crystal	case	theory	remark	result
corundum (Al₂O₃)	copper interstitial (Cuᵢ), defect charge of +1	hybrid DFT (HSE06)	-	on-site spring constant k_min of copper in the most compliant direction 6.4 eV/Å²; on-site force constant of Cu along the intermediate principal axis 6.4 eV/Å²; on-site force constant of Cu along the stiffest direction 18.8 eV/Å²
decomposition of adsorbed Al(N(CH₃)₂)I to surface-bound Al(N(CH₃)₂) and an adsorbed iodine atom on the Al/Sc-terminated (111) surface of Al₃Sc	-	rev-vdW-DF2	this method puts whole depositions too far uphill	reaction energy E_rxn, non-interacting separate adsorbates 0.12 eV
aqueous conversion of [MoO2(C6H4O2)(OH)(H2O)]⁻ (distorted octahedral, singlet, ligand bound by 2 phenolic O) to [MoO2(C6H4O2)(OH)]⁻ (square pyramidal, singlet, ligand bound by 2 phenolic O)	balanced by liquid water; ligand, in any protonation state: catecholate	ωB97M-V/SMD//B3LYP-D4 with no outer waters	not checked against measurements	ΔG°(25 °C) -8.7 kJ/mol
short-circuited SrMoO₃/BaTiO₃/SrMoO₃ (001) capacitor with a tetragonal P4mm film and MoO₂-terminated electrodes	17 cation planes thick, ending in BaO, cubic perovskite SrMoO3 strained to fit the film, abrupt single-domain model, planes counted from the interface that the polarization points away from	r²SCAN+rVV10	not checked against measurements	out-of-plane polar cation–anion displacement δz in cation plane 13 0.07 Å; out-of-plane polar cation–anion displacement δz in cation plane 14 0.08 Å; out-of-plane polar cation–anion displacement δz in cation plane 15 0.04 Å; out-of-plane polar cation–anion displacement δz in cation plane 16 0.03 Å; out-of-plane polar cation–anion displacement δz in cation plane 17 -0.01 Å
tetragonal P42/nmc phase of Hf₀.₅Zr₀.₅O₂ with Y (6.25% of cation sites) and Ce (3.12% of cation sites), charge-balanced by vacancies on 1.56% of the O sublattice	fully relaxed Zr₁₅Hf₁₄Y₂CeO₆₃ supercell, one special quasi-random structure	DFT (r2SCAN)	not checked against measurements; the tetragonal cell is distorted, and is tetragonal only on average	calculated bandgap energy (counting any defect levels) 2.38 eV
AlN	lead incorporated on the aluminum sublattice (Pb_Al), defect charge -1, conc. 1E20 cm-3, w/o free-carrier scattering, directional avg.	HSE06 (partly with r²SCAN force constants) + T-matrix and Boltzmann transport	the same calculation in r2SCAN missed its lab check on dopants that give free carriers; the defect's scattering is probably a little low	lattice contribution to the thermal conductivity at 200 K 107 W/mK; lattice contribution to the thermal conductivity at 400 K 78.6 W/mK; lattice contribution to the thermal conductivity at 600 K 61.1 W/mK
gas-phase reaction Co(acac)2 → Co(acac)(CH3) + CH3C(O)CHCO	acac: acetylacetonate	PBE0-D3(BJ)	the same calculation in ωB97M-V missed its lab check on main-group barriers; the saddle lies below the separated products; a bond opens before this saddle, over an unknown barrier	one-step enthalpy of activation, 298 K 253.2 kJ/mol; transition-state entropy relative to reactants at 298 K and 1 bar, one step 26 J/(mol K)
β-N₄Si₃	arsenic incorporated on the nitrogen sublattice (As_N), N site, CN = 3 (Si), d_avg = 1.74 Å, M = 1 μB (q = +1), 0 μB (q = 0), metastable at q = +1	DD-r²SCAN + one-dimensional multiphonon theory with HSE06 coupling	one charge is never the lowest (negative U); from an extrapolated curve; such values missed their lab check badly, and real capture can be far faster	direct MPE hole capture cross section at 300 K (initial charge 0) 1.7e-16 cm²